crystal	case	method	remark	adsorbate–surface Cl–Si bond length [angstrom]	vertical position with respect to the top non-H surface atom prior to adsorption [angstrom]
CH3-terminated amorphous SiO2 (4.1 Si-CH3 nm⁻²)	Cl atom (bonded to Si of the surface) of reacted atomic Cl (bonded to the surface, from which CH3 came loose), surface coverage 0.69 nm⁻²	r²SCAN+rVV10	one small patch, and a learned potential made the glass; other products may be lower	2.05	-0.6